Simulation summary

| Compound | Case | Theory | Remark | Fermi energy relative to the Ge VBM at which charge states +1 and -1 are equally stable [eV] |
|---|---|---|---|---|
| H interstitial close to the Ge(001)/GeO₂ interface | 1.7 Å deep in the amorphous GeO₂ measured from interface #1, number of bonds: 1 to O for charge +1 e, 1 to H for charge -1 e | TASK | one site in one model; one charge is only metastable; its rebonding leaves an atom further out short of a bond; the defect moves or rebonds away from this site; its depth differs with its charge; the same calculation in HSE06 missed its lab check | -0.08 |